Calculated properties

With r2SCAN, we obtain for a sheet of ReMoTe4 a computed band gap of 0.00 eV. Calculations on barium lead selenide (Ba2PbSe4) [I4/mmm] with MACE-MPA-0 (machine-learned potential) yield a volume of 35.5 Å³ per atom. Calculations on the Pt-In compound PtIn2 [I4/mcm] with MACE-MPA-0 (machine-learned potential) yield a bulk modulus of 87 GPa. When unstrained Ge2Sb2Te5 (hexagonal, P-3m1) is measured, the optical gap is 0.5 eV. Calculations on trigonal GST-225 (+4.5% shear strain between [1-100] and [0001]) with BEEF-vdW yield a computed band gap of 0.00 eV. With r2SCAN, we obtain for the Cr-Pb compound CrPb [P21] a volume of 22.5 Å³ per atom. Calculations on the Pd-Au-Sn compound PdAu3Sn6 [P3m1] (-0.8% biaxial strain in the (0001) plane) with PBEsol (remark: doubtful: the average over energy may be far from the value at the Fermi level itself, and can even change the other way) yield a density of states within about 0.2 eV of the Fermi level of 0.418 states/eV per atom. Calculations on C7H8N4Te [P21] with r2SCAN+D3(BJ) (remark: doubtful) yield a mean electron effective mass of 4.48 electron masses. With HSE06, we obtain for beryllium zinc sulfide (Be2Zn5S7) [R3m] a computed smallest direct gap of 3.688 eV and a hole mass (harmonic mean over directions) of 0.545 m_e. Calculations on Cu2ZnGeTe4 [I-42m] (-0.5% biaxial strain in the (110) plane) with PBEsol yield an energy relative to the unstrained cell of 0.633 meV/atom and a mean in-plane stress, positive in tension of -0.509 GPa. With r2SCAN, we obtain for rhombohedral vanadium(III) oxide (+2.25% shear strain between [0001] and [11-20]) a mean distance to the nearest neighbour of 1.971 Å, a shortest distance from V to its first shell of neighbours of 1.969 Å and a longest distance from V to its first shell of neighbours of 2.095 Å. Calculations on the Hf-Zr-In compound HfZr6In [Amm2] (+1.6% uniaxial strain along [001], other dimensions held) with HSE12s yield a computed band gap of 0.00 eV. With PBEsol, we obtain for the Co-Ag compound CoAg3 [Pm-3m] a density of states within about 0.2 eV of the Fermi level of 1.486 states/eV per atom, a shear modulus (Hill average) of 38.32 GPa, a Young's modulus (Hill average) of 104.7 GPa, an elastic constant C11 of 155.2 GPa, an elastic constant C12 of 118.2 GPa and an elastic constant C44 of 62.14 GPa.